TiNb2MoS8 [Imm2] (at 1 GPa) was studied in LDA, where its calculated energy gap equals 0.00 eV.
Within WC, BaCu2Si [Pmmn, No. 59] (remark: doubtful: it includes the strain energy of another functional's geometry) is found to have a heat of formation of -0.28 eV/atom.
Mg2CdHgTe4 [I-4, No. 82] ((001) plane strained biaxially by +3%, remaining dimensions unchanged) was studied in TASK, where its hole effective mass (harmonic mean over directions) equals 0.438 m₀.
Ba2TbSbO6 [Fm-3m, No. 225] was studied in PBEsol, where its maximum local spin moment equals 5.785 μB.
In experiments on unstrained KAlSiO4 (kalsilite, P63), the refractive index is 1.542 (at 589 nm). Within PBEsol, KAlSiO4 [I-4] (-1.5% biaxial strain in the (001) plane, other dimensions held) is found to have an onset energy of strong light absorption (abs. coeff. 10/μm) of 6.721 eV, a reflectivity R(λ = 589 nm) of 5.251 %, an optical constant n at 589 nm of 1.595, a 589 nm extinction coefficient of 0.000, an optical constant n at 193 nm of 1.908 and a 193 nm extinction coefficient of 0.100.
Within LDA, MnInAl2 [I4/mmm, No. 139] is found to have a bulk modulus B of 112 GPa.
Within vdW-DF-cx, SrCoCuZn [R3m, No. 160] is found to have a net magnetic moment μ of 0.12 Bohr magnetons per atom.
Within AM05, C4I2F6Te [C2/c, No. 15] (remark: doubtful) is found to have a hole effective mass (harmonic mean over directions) of 7.321 m₀.
SrCu3Ge4O12 [Im-3] (+1% biaxial strain in the (001) plane) was studied in HSE06, where its calculated energy gap equals 3.56 eV.
La2Cu2O5 [Pbam, No. 55] (ε_biax = +1.6% in the (100) plane) was studied in PET-MAD-S 1.6 (machine-learned potential), where its E_strain equals 3.953 meV per atom and its mean in-plane stress σ∥ (positive = tensile) equals 3.197 GPa.
Within MS1, ScInTeS5 [P1, No. 1] (constrained to the InGaTeS5 lattice) is found to have an effective mass of electrons of 0.95 m₀.
BAl4As4Sb [I-4m2] was studied in r²SCAN, where its shear sound speed (polycrystalline) equals 3.371 km s⁻¹ and its elastic Debye temperature θD equals 396.6 K.